Simulation summary

fcc cobalt by LDA+SOC -> magnetic moment per atom 1.54 μ_B/atom [measured: saturation moment per atom = 1.7 μB (close-packed cubic)]
Mn2O3 (space group Ia-3), +0.75% uniaxial strain along [001] by DFT-PBEsol -> magnetic moment per atom 1.60 μ_B/atom
rutile molybdenum dioxide (space group P42/mnm), -3% strain applied along the [110] axis by PW91 -> magnetic moment per atom 0.63 μ_B/atom
Co2Rh intermetallic (space group I4/mcm) by WC -> magnetic moment per atom 1.34 μ_B/atom
V2S3Se (space group P-6m2), +1.5% (0001) biaxial strain by r2SCAN+rVV10 -> magnetic moment per atom 0.31 μ_B/atom
manganese nickel oxide MnNiO2 (space group P2/m) by DFT-PBE -> magnetic moment per atom 0.00 μ_B/atom
SbVSe4 (space group P-6m2), in the unit cell of SbVS4 by PBE+D3(BJ) -> magnetic moment per atom 0.11 μ_B/atom
nickel by DFT-PBE -> magnetic moment per atom 0.63 μ_B/atom [measured: saturation moment per atom = 0.6 μB (bulk value)]
calcium iron silicide CaFe10Si2 (space group P4/nmm) by DFT-PBE -> magnetic moment per atom 1.66 μ_B/atom
copper zinc oxide CuZn4O5 (space group Imm2) by DFT-PBE (remark: doubtful: the run may have ended in a false, metastable or unconverged electronic or spin state) -> magnetic moment per atom 0.00 μ_B/atom
bcc Fe (space group Im-3m), +3% biaxial strain in the (001) plane, other dimensions held by DFT-PBE (remark: doubtful) -> magnetic moment per atom 2.40 μ_B/atom [measured: unstrained Fe (Im-3m): saturation moment per atom = 2.22 μB (bulk)]
Mn2SSe (space group P-6m2), under 15 GPa pressure by DFT-PBE -> magnetic moment per atom 0.00 μ_B/atom